Computed values

monoclinic Ca$_2$CoPt$_3$ in C2/m
functional: PBEsol
enthalpy of formation: -0.71 eV atom⁻¹